Calculated properties

Vacancy-mediated Mn diffusion in Nb4N3 [I4/mmm] (on Nb's site, paired with a vacancy of Nb) was studied in PBEsol on r2SCAN geometries, where its m_Mn at the TS equals 2.20 Bohr magnetons.